First-principles data

According to DFT (PBE), a slab model of the (111) surface of AuGa2 (thickness of about 14 Å, with substitution of the outermost Ga by Sb) has a work function of 4.3 eV.

At the DFT (PBE) level, a (10-10)-oriented Pb2SnSeTe2 surface (P-3m1, No. 164) (slab thickness = 3.9 Å) shows a work function of 4.0 eV.

According to DFT (PBEsol), the (010) surface of LiAuAsCl (Pmmn) (14.3 Å film) has a work function of 4.9 eV.

According to DFT (PBE), a (1 1 0)-oriented Fe2CoPd surface (P4/mmm, No. 123) (slab thickness = 5.8 Å) has a work function of 4.7 eV.

According to DFT (r2SCAN), a (1 0 0)-oriented HfTiGe2Si2 surface (C2, No. 5) (slab thickness = 6.6 Å) has a work function of 4.2 eV.

At the DFT (PBE) level, a (10-10)-oriented InAl2 surface (P-3m1, No. 164) (slab thickness = 8.0 Å) shows a work function of 4.0 eV.

According to DFT (LDA), a sheet of Bi3Se4 (R-3m) (1 layer) has a work function of 4.8 eV.

According to revPBE+D3(BJ), a (1 0 1)-oriented CuO surface (P42/mmc, No. 131) (slab thickness = 5.1 Å) has a work function of 5.6 eV. Experimentally, CuO (C2/c) has a work function of 5.34 eV (photoelectric threshold of semiconductor, surface possibly not fully clean).

At the PBEsol+D3(BJ) level, a (11-20)-oriented InGaNSb surface (R3m, No. 160) (slab thickness = 9.7 Å) shows a work function of 4.3 eV.

According to DFT (PBE), the (10-10) surface of δ′-NbN (P63/mmc) (7.7 Å film) has a work function of 3.6 eV. In the lab, NbN (phase not stated) shows a work function of 3.92 eV.

According to optB88-vdW, a freestanding sheet of TiSnS4 (C2/m, No. 12) (2 monolayers) has a work function of 6.6 eV.

According to DFT (PBEsol), a (0 0 1)-oriented Ru3Rh surface (Cmcm, No. 63) (slab thickness = 6.5 Å) has a work function of 5.3 eV.

At the DFT (PBEsol) level, a slab model of the (001) surface of HfC (thickness of about 14 Å, with substitution of the outermost Hf by Ti) shows a work function of 4.8 eV.

According to DFT (PBEsol), a (0001)-oriented Li2AuP surface (P63/mmc, No. 194) (slab thickness = 3.9 Å) has a work function of 1.6 eV.

At the DFT (PBEsol) level, a (1 1 0)-oriented WMoN surface (I41md, No. 109) (slab thickness = 6.0 Å) shows a work function of 4.3 eV.

According to DFT (LDA), a (1 0 0)-oriented Pd2PtCo3O6 surface (C2/m, No. 12) (slab thickness = 6.3 Å) has a work function of 5.7 eV.

At the DFT (PBEsol) level, the (010) surface of LuYNi2In (Amm2) (5.7 Å film) shows a work function of 3.7 eV.

At the r2SCAN+rVV10 level, the (100) surface of LaRhSi3 (I4mm) (8.6 Å film) shows a work function of 4.1 eV.

According to rev-vdW-DF2, a (0 0 1)-oriented MoPt2-type VPt2 surface (slab thickness = 16.8 Å) has a work function of 5.5 eV.

At the DFT (PBEsol) level, a (11-20)-oriented WC-type MoN surface (slab thickness = 4.3 Å) shows a work function of 4.2 eV. As measured, MoN (phase not stated) has a work function of 5.33 eV (capacitor top electrode material).

According to DFT (PBE), the (11-20) surface of HfNbCN (P3m1) (6.2 Å film) has a work function of 3.7 eV.

At the DFT (PBE) level, a (1 0 0)-oriented WCoSi surface (Pnma, No. 62) (slab thickness = 9.0 Å) shows a work function of 4.8 eV.

According to DFT (PBE), a (1 1 0)-oriented Ru2PtCoAl2 surface (P4mm, No. 99) (slab thickness = 8.2 Å) has a work function of 4.8 eV.

According to DFT (PBE), the (001) surface of rock-salt TiN (Fm-3m) (8.5 Å film) has a work function of 2.8 eV. Experimentally, TiN (Fm-3m) has a work function of 4.7 eV.

At the DFT (PBE) level, the (1 1 1) surface plane of awaruite (Ni3Fe) (slab thickness = 8.2 Å) shows a work function of 5.0 eV.

At the DFT (r2SCAN) level, a (1 1 0)-oriented AgNiCuAl surface (P4mm, No. 99) (slab thickness = 8.2 Å) shows a work function of 4.5 eV.

According to DFT (PBEsol), a (1 1 0)-oriented anatase IrO2 surface (I41/amd, No. 141) (slab thickness = 6.8 Å) has a work function of 5.8 eV.

At the DFT (PBE) level, a (11-20)-oriented CuZn surface (R-3m, No. 166) (slab thickness = 7.9 Å) shows a work function of 4.1 eV.

At the r2SCAN+rVV10 level, a (0 0 1)-oriented MgPb surface (C2/m, No. 12) (slab thickness = 5.4 Å) shows a work function of 4.1 eV.

According to r2SCAN+D3(BJ), the (100) surface of D023 ZrAl3 (I4/mmm) (4.0 Å film) has a work function of 4.0 eV. Experiment gives ZrAl3 (phase not stated) a work function of 3.31 eV (1400 K, approximate).

At the DFT (LDA) level, a (11-20)-oriented WMoN2 surface (P3m1, No. 156) (slab thickness = 8.7 Å) shows a work function of 4.5 eV.

According to AM05, a slab model of the (100) surface of VO2 (~9 Å thick) has a work function of 5.5 eV.